Simulation summary

PBEsol ΔSCF on r²SCAN+rVV10 geometries gives a surface Zn atom (bonded to 4 O; 1.3 Å below the adsorbate-free surface's top heavy atom) beside the adsorbed product of the step O-Sn(OMe)3* + H2O → O-Sn(OH)(OMe)2* + MeOH (earlier: Sn(OMe)4 monomer binds at O-H and loses OMe as MeOH) on hydroxyl-covered wurtzite-type ZnO(0001) bearing 5.6 bridge-bonded OH groups per square nanometer (coverage 0.92 × 10¹⁴ cm⁻²) (remark: its lab check passed, but had no case like this; the slab has an unscreened polarization field; the slab's own field lowers the top's lines by roughly 0.2 eV against the substrate's; the product may have lower forms) a Zn 2p3/2 core-level shift with respect to the substrate line of 0.58 eV.